DFT results

formula & space group & system & functional & result \\
\hline
WMoS₂Se₂ & #187 & ε_biax = -1.5% in the (0001) plane & PBE+D3(BJ) & cell length a 3.163 Å; unit-cell edge length c 12.52 Å; mass per unit volume 7.683 g/cm3; mean nearest-neighbour (NN) spacing 2.459 Å; shortest bond length from Se to its first coordination sphere 2.507 Å; maximum first-shell bond length around selenium 2.507 Å \\
GeSb₂Se₄ & #119 & at p = 3 GPa & PBEsol & cell length a 5.570 Å; unit-cell edge length c 10.94 Å; mass per unit volume 6.186 g/cm3; mean nearest-neighbour (NN) spacing 2.742 Å \\
CuPt-ordered In₂AsSb & - & - & PBEsol & cell length a 4.460 Å; unit-cell edge length c 21.88 Å; mass per unit volume 5.633 g/cm3; mean nearest-neighbour (NN) spacing 2.686 Å; shortest bond length from As to its first coordination sphere 2.637 Å; maximum first-shell bond length around arsenic 2.696 Å \\
ZrHfSe4 & P-4m2 & at 0.5 GPa & PBEsol & cell length a 4.565 Å; unit-cell edge length c 6.612 Å; mass per unit volume 7.056 g/cm3; mean nearest-neighbour (NN) spacing 2.657 Å; average distance from the Hf site to its 8 nearest neighbors 2.824 Å \\
Al6N5P & P3m1 & -1% biaxial strain in the (0001) plane & PBEsol & cell length a 3.172 Å; unit-cell edge length c 15.96 Å; mass per unit volume 3.140 g/cm3; mean nearest-neighbour (NN) spacing 1.930 Å; shortest bond length from Al to its first coordination sphere 1.901 Å; maximum first-shell bond length around aluminum 1.918 Å \\
GeSiC₂ & #160 & - & PBE & cell length a 3.172 Å; unit-cell edge length c 16.26 Å; mass per unit volume 4.384 g/cm3; mean nearest-neighbour (NN) spacing 1.777 Å \\
Pd-Au-Ag-In compound Pd₄Au₃Ag₂In₃ & #164 & - & r2SCAN & cell length a 4.598 Å; unit-cell edge length c 11.34 Å; mass per unit volume 12.61 g/cm3; mean nearest-neighbour (NN) spacing 2.769 Å \\
Ti-Nb compound Ti₉Nb & #187 & at p = 10 GPa & r2SCAN & cell length a 2.857 Å; unit-cell edge length c 22.94 Å; mass per unit volume 5.365 g/cm3; mean nearest-neighbour (NN) spacing 2.801 Å \\